When the aqueous oxidation of the Ge-Ge bond of GeH-Ge at a corner of a ten-atom cage cut from germanium and capped with H, as on a (111) face (a cluster model of germanium) by HO2⁻ (microsolvated by 3 additional H2O, c(etchant) = 1 mol/L, oxidation in multiple steps) is calculated with ωB97M-V/C-PCM//B3LYP-D4 (remark: this method missed its lab check), the Gibbs free energy of the reactant complex relative to the separated reactants at 25 °C is 35.5 kJ mol⁻¹, the G(intermediate) − G(separated reactants) with the bond still intact at 25 °C is 94.1 kJ mol⁻¹, the Gibbs free energy of TS2 (Ge–O formation, Ge–Ge and O–O cleavage, H transfer) relative to the separated reactants at 25 °C is 107.9 kJ mol⁻¹ and the free energy of the product complex with respect to the isolated reactants at 25 °C is -277.5 kJ mol⁻¹.